compound  symmetry  case  method  volume [Å^3/atom]
Ag$_2$K$_2$SeTe  P4mm, #99  ε_[001] = +2.4%, uniaxial  GGA-PBEsol  27.5